Simulation summary

With DFT-LDA, we obtain for Br$_{6}$C$_{18}$ (Fdd2, orthorhombic) (pressure: 4.5 GPa) a calculated VBM–CBM gap of 0.9 eV.
Calculations on SnGeSSe3 (P3m1) (+0.8% biaxial strain in the (0001) plane) with HSE12s yield a calculated minimum direct energy gap of 1.101 eV.
Calculations on Au$_{6}$CuPd (I4/mmm, tetragonal) with PET-OMat-S (machine-learned potential) yield a mean atomic volume of 17 Å³ per atom.
With DSH, we obtain for C$_{10}$H$_{8}$N$_{2}$S$_{2}$ (P2$_{1}$/c, monoclinic) (pressure: 4.5 GPa) a calculated minimum direct energy gap of 4.348 eV.
Calculations on CsLaSTe (R3m) (-1.2% biaxial strain in the (0001) plane) with HSE06 hybrid DFT yield a calculated minimum direct energy gap of 2.734 eV, a strain energy of 2.359 meV atom⁻¹ and a ⟨σ$_{∥}$⟩ (tension positive) of -0.792 GPa.
Calculations on Al$_{8}$Au (I4/mmm, tetragonal) (under biaxial strain of +0.75% in the (100) plane) with MACE-MPA-0 (machine-learned potential) yield a mean atomic volume of 17 Å³ per atom.
Calculations on Mg$_{2}$O$_{8}$Sb$_{2}$Sr (R$\bar{3}$, rhombohedral) with B1WC yield a calculated minimum direct energy gap of 3.658 eV.
With r2SCAN meta-GGA, we obtain for PuRu (Pm$\bar{3}$m, cubic) (remark: doubtful) a DOS within ~0.2 eV of E$_{F}$ of 1.598 states/eV per atom, a mean carrier speed at the Fermi energy of 2.211 10⁵ m/s, a spin polarisation in the vicinity of the Fermi level of 66.08 % and a highest spin moment of any atom of 4.642 Bohr magnetons.
Calculations on Mo$_{4}$S$_{7}$Te (R3m, rhombohedral) with MS1 (remark: doubtful: it includes the strain energy of another functional's geometry) yield an E$_{form}$ of -0.7 eV per atom.
Calculations on Cd$_{2}$Hg$_{2}$MgTe$_{5}$ (Imm2, orthorhombic) with DFT (PBEsol) (remark: doubtful: the gap is so narrow that the bands may be inverted) yield an electron band mass of 0.03 mₑ.
With rMS-RPBEl, we obtain for AgFeO$_{6}$Ta (P312, trigonal) a DOS within ~0.2 eV of E$_{F}$ of 0.343 states/eV per atom, a spin polarisation in the vicinity of the Fermi level of 36.02 % and a highest spin moment of any atom of 2.276 Bohr magnetons.
With HSE06 hybrid DFT, we obtain for Fe$_{2}$Se$_{4}$Sr (I4/m, tetragonal) (under biaxial strain of +1.6% in the (001) plane) a DOS within ~0.2 eV of E$_{F}$ of 0.238 states/eV per atom, a spin polarisation in the vicinity of the Fermi level of 100 % and a highest spin moment of any atom of 2.872 Bohr magnetons.
With HSE12, we obtain for MgNbRu$_{2}$ (Fm$\bar{3}$m, cubic) a calculated VBM–CBM gap of 0.0 eV.
With DFT (PBEsol), we obtain for Al$_{7}$InN$_{2}$P$_{6}$ (Pmm2, orthorhombic) (+2.4% uniaxial strain parallel to [010]) a mean atomic volume of 18 Å³ per atom.
Calculations on AgIO$_{2}$Sr$_{2}$ (R$\bar{3}$m, rhombohedral) with DFT (PBEsol) yield an E$_{form}$ of -2.0 eV per atom.
With rVV10, we obtain for AsFO (P2$_{1}$, monoclinic) an E$_{form}$ of -1.7 eV per atom.
With r2SCAN meta-GGA, we obtain for CuAlSe2 (R3m) a volumetric mass density of 4.728 g/cc, a mean nearest-neighbor separation of 2.363 Å, a unit-cell parameter a of 3.973 Å, a lattice parameter c of 19.15 Å and a mean distance between the selenium site and the 4 closest atoms of 2.429 Å. In experiments on CuAlSe2 (chalcopyrite, I-42d), the density is 4.7 g/cm³.
With OFR2, we obtain for Fe$_{5}$Ir (P4/mmm, tetragonal) a total magnetic moment per atom of 2.2 Bohr magnetons per atom.
Calculations on LaPtPO (P4/nmm) (on the lattice of LaPtAsO) with r2SCAN meta-GGA yield a mean nearest-neighbor separation of 2.418 Å and a mean distance between the phosphorus site and the 4 closest atoms of 2.413 Å.
With HSE06+D3, we obtain for GeI3 (R-3) a calculated minimum direct energy gap of 3.007 eV.
With DFT (PBEsol), we obtain for MnNbNi$_{2}$ (I4/mmm, tetragonal) an E$_{form}$ of -0.2 eV per atom.
With Hartree-Fock, we obtain for BiSc$_{3}$SeTe$_{5}$ (P2$_{1}$/m, monoclinic) a calculated minimum direct energy gap of 6.061 eV.
Calculations on Ag$_{3}$IrNiPt$_{2}$ (Cm, monoclinic) with r2SCAN meta-GGA yield a DOS within ~0.2 eV of E$_{F}$ of 0.689 states/eV per atom, a spin polarisation in the vicinity of the Fermi level of -33.41 % and a highest spin moment of any atom of 1.032 Bohr magnetons.
With DFT (PBEsol), we obtain for In2HfC (P63/mmc) an elastic stiffness constant C$_{33}$ of 188.0 GPa, an elastic stiffness constant C$_{44}$ of 32.70 GPa, an isotropic Poisson ratio (VRH) of 0.345, a longitudinal sound velocity v$_{l}$ (polycrystalline) of 3.965 km/s, a polycrystalline shear wave velocity of 1.931 km/s and a Debye temperature derived from elastic moduli of 246.4 K.